Simulation summary

Compound & Symmetry & Method & Result \\
\hline
V₃Te₂ & I4/mmm & r2SCAN+rVV10 & average on-site IFC (V) 120 N/m; average on-site IFC (Te) 110 N/m \\
LiSiON & Pca2₁ & r2SCAN meta-GGA & square root of the per-axis mean-square displacement (MSD) of Li at 0 K 0.082 Å; square root of the per-axis mean-square displacement (MSD) of Si at 0 K 0.039 Å; square root of the per-axis mean-square displacement (MSD) of O at 0 K 0.056 Å; square root of the per-axis mean-square displacement (MSD) of N at 0 K 0.048 Å \\